Calculated properties

When K3SbS3 [R3m] is calculated with DFT (r2SCAN), the net moment is 0.00 μB per atom. We ran r²SCAN, with a core hole on NaLaSb2 [P4/nmm] (element: Sb) and found that its mean Sb 3d5/2 binding energy with a core hole is 526.80 eV and its range of the Sb 3d5/2 binding energies over the sites is 1.16 eV.